crystal & case & method & remark & (+1/0) charge transition level above the VBM of amorphous Si3N4 [eV] \\
\hline
Si_i near the SiO2/Si3N4 interface & 1.8 Å into the amorphous SiO2 from interface 1, bonded to 1 N + 2 O + 1 Si at charge +2, bonded to 2 O + 2 Si at charge 0 & DFT-r2SCAN & one site in one model; a metastable level in HSE06; includes a wider rearrangement of the stack; the defect moves or rebonds away from this site; the same calculation in HSE06 missed its lab check & 0.75 \\